Simulation summary

[PBEsol+DMFT] Co2TiGe (Fm-3m, #225) (remark: doubtful: differences from other cells or methods may come from unequal k-meshes, smearings or other settings): largest long-lived d-shell local moment in the paramagnetic state = 0.475 μB, maximum instantaneous local moment of a d shell = 1.427 μB, quasiparticle mass enhancement = 1.846
[r²SCAN+D3(BJ)] HfPt2O6 (P-31m), neutral O vacancy, 27-atom cell: theoretical largest gap near EF = 1.229 eV, theoretical electronic gap between occupied and empty levels = 1.229 eV